Calculations on the (111) surface of CaF2 [Fm-3m] (15.9 Å film) with WC yield an ionization potential of 8.07 eV. Experimentally, CaF2 (Fm-3m) has an ionisation energy of 11.96 eV (printed as work function, counted from valence band top).